Simulation summary

hybrid DFT (HSE06) predicts that an ordered RbCl0.8I0.2(110) slab (C2/m) (13.4 Å film) has an electron affinity of 1.29 eV.
HISS predicts that a KLiO(110) slab (Cmce) (12.8 Å film) has an electron affinity of 0.70 eV.
HISS predicts that an AlO3Sn(11-20) slab (P-31m) (5.0 Å film) has an electron affinity of 3.54 eV.
DFT-PBEsol gives a F4LiY(001) slab (I4_1/a) (13.3 Å film) an electron affinity of 1.68 eV.
DFT (r2SCAN) gives the (010) surface of BaN3Cl (P21/m) (8.9 Å film) an electron affinity of 1.37 eV.
hybrid DFT (HSE06) predicts that an In2O5V(010) slab (Cmcm) (10.7 Å film) (remark: doubtful) has an electron affinity of 4.69 eV.
MGGAC gives an Al2O7V2(001) slab (C2/c) (4.8 Å film) an electron affinity of 4.70 eV.
hybrid DFT (HSE06) gives a 2D sheet of CdS3Sn2 (Imm2) (2 layers) an electron affinity of 3.54 eV.
rVV10 gives a sheet of BiSb5SeTe8 (Cm) (1 layer) (remark: doubtful) an electron affinity of 4.57 eV.
DFT (r2SCAN) gives an ordered Cd0.25Zn0.75S(010) slab (Cm) (3.9 Å film) an electron affinity of 3.18 eV.
LAK gives a CoPTe(010) slab (Pca2_1) (17.4 Å film) an electron affinity of 4.37 eV.
hybrid DFT (HSE06) predicts that a Cd2Mg2S5Zn(100) slab (Imm2) (4.0 Å film) has an electron affinity of 3.19 eV.
DFT (LDA) predicts that an OPb(010) slab (P2_12_12_1) (8.2 Å film) has an electron affinity of 2.58 eV.
MS1 gives a 2D sheet of BrHHfS (R3m) (2 layers) (remark: doubtful) an electron affinity of 5.74 eV.
vdW-DF2 predicts that a Ba2H6Os(111) slab (Fm-3m) (13.8 Å film) (remark: doubtful: the pseudopotential, basis or grid may have caused an error) has an electron affinity of 0.56 eV.
HSE12 gives a 2D sheet of ClScSe an electron affinity of 4.04 eV.
HISS gives a Sc2Te3(10-11) slab (R-3c) (8.9 Å film) an electron affinity of 4.08 eV.
hybrid DFT (HSE06) gives a β-CN2Sr(10-10) slab (6.8 Å film) an electron affinity of 2.83 eV.
DFT-PBEsol gives an ordered Sc0.8Ga0.2N(010) slab (Immm) (6.7 Å film) an electron affinity of 3.35 eV.
MVS gives the (11-20) surface of CsInBiH (P3m1) (9.5 Å film) an electron affinity of 2.18 eV.
HSEsol predicts that a 2D sheet of I2La2Sn (P-3m1) (3 layers) has an electron affinity of 4.25 eV.
rMS-RPBEl gives a 2D sheet of MoS6WZr (Cm) (1 layer) an electron affinity of 5.63 eV.
rVV10 gives an O6SnSrTe(11-20) slab (P312) (8.0 Å film) an electron affinity of 5.20 eV.
DFT (LDA) gives an AlGa2InO6(001) slab (C2/c) (7.8 Å film) an electron affinity of 5.41 eV.